DFT results

At the r2SCAN level, B-doped β-Ga$_2$O$_3$ (C2/m, 4.17% of Ga sites substituted, 1.6×10²¹ cm⁻³) (periodic array of neutral dopants, site beside 4 O, at the undoped r2SCAN lattice, a competing form, site symmetry m) (remark: not checked against measurements) shows an energy relative to the preferred form with site symmetry m of 0.20 eV, a mean nearest-neighbor distance of B of 1.547 Å, a shortest nearest-neighbor distance of B of 1.519 Å, a longest nearest-neighbor distance of B of 1.622 Å and a displacement of B from the lattice site of 0.07 Å.
At the BEEF-vdW on rescaled rev-vdW-DF2 geometries level, arsenic incorporated at one lattice site of the aluminum plane that terminates the (001) surface of theta-phase CuAl$_2$ (remark: the same calculation in rev-vdW-DF2 missed its lab check on pure metals) shows a substitution energy (As taken from gaseous AsH3 minus 3/2 H2, Al returned to solid Al) of -0.98 eV and a segregation energy (from the like site 4.7 Å deep, negative if this site is favored) of -0.87 eV.
At the PBEsol on r²SCAN geometries level, an extra Zn atom in amorphous SiO$_2$ with one OH group per six Si (charge +2, Fermi level at mid-gap, mean over cells' lowest sites) (remark: not checked against measurements; the glass is a bond-switching model) shows a solution energy (against bulk Zn) of 2.14 eV and a solution energy (against a free Zn atom) of 0.56 eV.
At the transition-state theory on r²SCAN+rVV10 level, the reaction O-SiMe(OMe)2* + H2O → O-SiMe(OH)(OMe)* + MeOH (co-reactant's ligand exchange; following O-H* + SiMe(OMe)3 → O-SiMe(OMe)2* + MeOH; the grafted Si is bonded to one O of the surface) on amorphous SiO$_2$ surface with an OH density of 4.1 nm⁻² (1.45 nm² cell) (remark: this method missed its lab check on barriers; one patch of a glass that a learned potential made) shows a log10 of the rate constant of crossing the barrier in s⁻¹ (from the adsorbed state, 300 °C) of 2.6 and a log10 of the rate constant of crossing the barrier in s⁻¹ (from the adsorbed state, 400 °C) of 3.8.
According to r²SCAN with HSE06 band edges, Cu on Al's site in YAl3N4 (space group Cm) (an ordered alloy, on the 2a site with 4 N neighbours at a mean 1.96 Å) (remark: this method missed its lab check on levels) has a zero phonon line (hole capture at charge -2) of 2.29 eV, a relaxation energy (hole capture at charge -2) of 0.73 eV, a mean phonon energy (hole capture at charge -2) of 47 meV, a lower bound on the Huang Rhys factor (hole capture at charge -2) of 15.6, a classical barrier to nonradiative capture (hole capture at charge -2) of 0.83 eV and an emission width at 300 K (hole capture at charge -2) of 0.51 eV.
At the r2SCAN level, trigonal Ag$_3$O (space group P$\bar{3}$1m) (r2SCAN structure) (remark: it has a gap, or nearly one, in some functional, so may be no metal) shows a mean Fermi velocity of 3.99 ×10⁵ m/s.
At the transition-state theory on r²SCAN+rVV10 level, the reaction Si-H + H2S → Si-SH + H2 of one molecule with one Si-H bond in amorphous hydrogenated silicon carbonitride (a-SiCN:H) containing 39 at.% hydrogen (Si$_{36}$N$_{22}$C$_{28}$H$_{54}$ model) (at one 1.49 Å bond picked as typical, with the attacked Si bonded to H at 1.49, N at 1.73, N at 1.78 and C at 1.95 Å, and the leaving H to 1 Si) (remark: not checked against measurements; the glass is a bond-switching model; may be several orders of magnitude too high; no tunnelling or back reaction) shows a log10 of the rate constant in s⁻¹ (once the molecule is beside the bond, 25 °C) of -26.1 and a log10 of the rate per bond in s⁻¹ (in equilibrium with the gas at 1 bar, 25 °C) of -26.2.
At the r2SCAN level, tetragonal (P42/nmc) ZrO2 with Sc on 6.25% of the cation sites and compensating vacancies on 1.56% of the O sites (clamped to the polar phase's (001) plane at -2% biaxial strain, in its own lowest orientation, one quasi-random Zr30Sc2O63 cell) (remark: not checked against measurements) shows a mean optical permittivity of 5.06.